r²SCAN predicts that a Ga atom (bonded to 4 O; 3.27 Å from the defect) at an O vacancy holding one H (charge +1; as H on metal; the missing O was bonded to 1 Ga and 2 Zn; nearest metals Ga at 1.8 Å, Zn at 1.9 Å, Zn at 2.3 Å, Zn at 2.6 Å and Ga at 3.3 Å) in amorphous 1:3:6 indium-gallium-zinc oxide (remark: such values missed their lab check; a learned potential made the glass) has a quadrupole coupling C_Q of ⁷¹Ga of 25.3 MHz and a field-gradient asymmetry η of 0.27.

HISS gives a Pt interstitial (Pt_i) in beta-N4Si3 (net spin 0 μB at charge 0 and 1 μB at charge -1) (remark: one charge is never the lowest (negative U); such barriers missed their lab check, and real ones can be far lower) a classical capture barrier from the configuration-coordinate curves (electron capture at charge 0) of 0.07 eV and a Marcus capture barrier (electron capture at charge 0) of 0.07 eV.

r²SCAN predicts that Si substituting for N (SiN) in wurtzite AlN in P63mc (net spin 1 μB at charge +4 and 2 μB at charge +3) (remark: it has rearranged away from the named sites; one charge is never the lowest (negative U); a lower electronic state was found; an unsure charge correction; such values missed their lab check) has a relaxation energy (charge +4, from the geometry of charge +3) of 1.07 eV and a relaxation energy (charge +3, from the geometry of charge +4) of 1.99 eV.

r²SCAN ΔSCF on HSE06 geometries gives a C atom (bonded to 1 H at 1.09 Å and 3 Si at 2.00 to 2.02 Å; 3.0 Å from the defect's centre; 0.5 Å into the amorphous SiO2 from the interface at the Si face (0001) of 4H-SiC) at an O vacancy (charge 0; 2.0 Å into the amorphous SiO2 from the interface at the Si face (0001) of 4H-SiC) in a stack of nitrided SiO2 on the polar faces of 4H-SiC (remark: atoms' shifts narrowly missed their lab check; one small model of the interface) a core-level C 1s binding-energy shift (relative to the same atom without the defect) of 0.13 eV.

GGA-PBEsol gives substitutional W on Ti sites at the (113) twin boundary of C54-TiSi2 (one solute atom per 0.72 nm², with a the shortest axis and c the longest) (remark: not checked against measurements) a segregation energy from a substitutional site in bulk TiSi2 (negative if bound) (most stable site) of 0.06 eV.

ωB97M-V//ωB97X-D3(BJ) predicts that the gas-phase dissociation MeSO3H⁻ (in loosely held pieces) → CH2SO2OH + H⁻ (parent molecule: methanesulfonic acid) (remark: not checked against measurements) has a dissociation energy at 0 K of 3.80 eV.

r²SCAN+rVV10 gives a vacuum-separated HfO2 (001) slab containing 8 cation layers and constructed from the monoclinic structure (space group P21/c) (with 2 H2O taken up on each face per 26 Å² cell) (remark: this method missed its lab check) a surface energy (mean of both faces, relative to the crystal and free H2O at 0 K) of -0.04 J/m2 and an energy change from the bare film (per H2O taken up, negative if favorable) of -1.707 eV.

transition-state theory on HSE06-D3(BJ)//r²SCAN+rVV10 gives Si2H6 adsorbed on (2×1)-reconstructed Si0.5Ge0.5(100) with each dimer atom capped by one Cl (1.22 nm² cell, gas at 10 Pa) (remark: not checked against measurements; a lower, reacted state exists; one random arrangement of the alloy) a log10 of the equilibrium fractional coverage by the intact molecule, ignoring reactions (250 °C) of -8.4.

r²SCAN predicts that Al segregated to the coincidence interface between Cu(111) and Ti(0001) (substituting on the most open Cu site, one solute atom per 0.66 nm², matched at 4:3 surface cells, rotated by 30°, Ti strained by -0.6% and -0.6%) (remark: not checked against measurements; an idealized interface, with no sites tried inside the Ti) has a segregation energy from a substitutional site in bulk Cu (negative if bound) of 0.08 eV.

transition-state theory on ωB97M-V//r²SCAN+rVV10 gives the reaction O-H* + Hf(OiPr)4 → O-Hf(OiPr)3* + iPrOH (Hf(OiPr)4 = tetraisopropoxohafnium) on OH-terminated amorphous SiO2 (4.1 OH nm⁻²) (1.45 nm² cell, gas at 10 Pa) (remark: r2SCAN+rVV10 missed its lab check on sticking probabilities; a lower path may exist; one patch of a glass that a learned potential made; the slab has a lower form) a Arrhenius activation energy of the reaction from the adsorbed state (250 °C) of 0.35 eV, a log10 of the rate constant of the reaction from the adsorbed state in s⁻¹ (250 °C) of 8.8, a log10 of the reverse rate constant in s⁻¹ (250 °C) of 4.4 and a log10 of the reaction probability per collision (250 °C) of 0.0.

HSE06 ΔSCF on r²SCAN geometries predicts that a defect pair of S substituting for N and a native N interstitial (S_N–N_i) in wurtzite GaN in P63mc (charge 0, atom: Ga with 3 N at 1.91 to 1.92 Å and 1 S at 2.16 Å, 2.2 Å from the defect) (remark: such values missed their lab check, which had only other elements) has a core-level Ga 2p binding-energy shift (relative to the perfect crystal) of 0.16 eV.

transition-state theory on optB88-vdW//r²SCAN+rVV10 predicts that the reaction O-H* + MoCl5 → O-MoCl4* + HCl at a full inhibitor layer of 3-hexyne (bound by hexyne + H* → C6H11*; 2.7 per nm²), less one molecule per cell, on amorphous MoO3 with 4.1 OH per nm² (a model of molybdenum's native oxide) (1.46 nm² cell, gas at 10 Pa) (remark: not checked against measurements; from a constrained structure, not a true saddle; one patch of a glass that a learned potential made; the constraint may raise the top; the products lie above the transition state; with estimated vibrations) has a Arrhenius activation energy of the reaction from the adsorbed state (400 °C) of 0.50 eV, a log10 of the rate constant of the reaction from the adsorbed state in s⁻¹ (400 °C) of 11.0 and a log10 of the reaction probability per collision (400 °C) of -0.8.

transition-state theory with Eckart tunneling on PW6B95-D3(BJ)//ωB97X-D3(BJ) predicts that the silyl-transfer reaction RhH(CO)4 + SiH4 → Rh(SiH3)(CO)4 + H2 in the gas phase (remark: not checked against measurements) has a log10 of the rate constant in cm³ molecule⁻¹ s⁻¹ (100 °C, high-pressure limit) of -42.1, a log10 of the rate constant in cm³ molecule⁻¹ s⁻¹ (200 °C, high-pressure limit) of -36.1, a log10 of the rate constant in cm³ molecule⁻¹ s⁻¹ (300 °C, high-pressure limit) of -32.0 and a log10 of the rate constant in cm³ molecule⁻¹ s⁻¹ (400 °C, high-pressure limit) of -29.2.

r²SCAN+rVV10 predicts that magnesium and titanium co-doped AlN, rocksalt phase, at 25% and 25% of the cation sites, respectively (stress-free, one quasi-random Al24Mg12Ti12N48 cell) has a mean Bader charge of Al of 2.53 e, a mean Bader charge of Ti of 2.09 e, a mean Bader charge of Mg of 1.71 e and a mean Bader charge of N of -2.22 e.

a collision-limit estimate on ωB97M(2)//PBE0-D3(BJ) predicts that the gas-phase reaction CF3 → CF2 + F (remark: not checked against measurements) has a log10 of an upper bound on the high-pressure rate constant in s⁻¹ (200 °C) of -21.2, a log10 of an upper bound on the high-pressure rate constant in s⁻¹ (300 °C) of -14.5 and a log10 of an upper bound on the high-pressure rate constant in s⁻¹ (400 °C) of -9.9.

HISS gives interstitial H near the a-HfO2/a-In3GaZn2O8 interface (0.8 Å into the amorphous In3GaZn2O8 from interface 2, bonded to 1 O at charge +1, bonded to 1 In at charge -1, Fermi level at the VBM of amorphous In3GaZn2O8, against H2 molecules) (remark: one site in one model; not checked against measurements) a formation energy (charge +1) of -3.50 eV and a formation energy (charge -1) of 4.73 eV.